Calculated properties

r2SCAN+rVV10//rev-vdW-DF2 run on MoBr3/Mo(321) adsorption system (remark: the same calculation in rev-vdW-DF2 missed its lab check on binding energies; some starts fell apart, so it may be short-lived) finished: adsorption Gibbs free energy ΔG_ads(T, p) at T = 200 °C and p = 10 Pa, harmonic approximation = -4.61 eV, adsorption Gibbs free energy ΔG_ads(T, p) at T = 300 °C and p = 10 Pa, harmonic approximation = -4.32 eV, adsorption Gibbs free energy ΔG_ads(T, p) at T = 400 °C and p = 10 Pa, harmonic approximation = -4.04 eV
DFT-HSE06 run on regular Si-Si bond with added H and OH near the interface of SiO2 on Si(001) (model 2), 1.9 Å into the Si from interface 1 (remark: one site in one model; shallow levels aren't counted; a lower structure may be missing) finished: charge state stable for all Fermi levels in the Si band gap = 0.00 e